According to RPBE//rev-vdW-DF2, the reaction Ru(dmbd)(CO)3* + O* → Ru(dmbd)(CO)2* + CO2* on Ru(0001) precovered with 7.5 O per nm² (1.59 nm² cell, dmbd: 2,3-dimethylbutadiene) (remark: an adsorbed state may be short-lived; the barrier may be too high, as the path starts above the reactants' lowest state; only an estimate, as no saddle converged) has an E_TS − E_IS, with the reactants adsorbed separately as the initial state of 2.54 eV. At the optB88-vdW//rev-vdW-DF2 level, the reaction CHC(O)CHC(C)O* + O* → CC(O)CHC(C)O* + OH* on Mo(111) (remark: the same calculation in rev-vdW-DF2 missed its lab check) shows an E_TS − E_IS, with the reactants adsorbed separately as the initial state of 1.22 eV.